| Crystal | Method | Remark | Result |
|---|---|---|---|
| surface reaction Al(C2H5)2(ads) + TaBr5(ads) → Al(C2H5)2Br(ads) + TaBr4(ads) on Al-terminated Al3Ta(110) | rev-vdW-DF2 | - | length of the breaking Ta-Br bond in the transition state 2.87 Å; Al-Br bond length in the transition state (forming bond) 4.17 Å; ν_imag of the transition state (magnitude, slab frozen) 10 1/cm; Q_ads^TS (Bader, net) -2.46 e; ZPE correction to the forward barrier -0.01 eV |
| Ta(HBr)NBr4* decomposition to TaNBr4* and HBr* over the N-terminated (10-11) facet of epsilon-TaN | rev-vdW-DF2 | the barrier may be too low, as DFT didn't follow the whole path | length of the breaking Ta-Br bond in the transition state 3.63 Å; ν_imag of the transition state (magnitude, slab frozen) 45 1/cm; Q_ads^TS (Bader, net) -1.45 e; ZPE correction to the forward barrier -0.03 eV |